With r²SCAN+D4, we obtain for orthorhombic SrCaZnAs<sub>2</sub>(110) surface in No. 36 (thickness t = 8.2 Å) an ionization potential (IP) of 3.28 eV.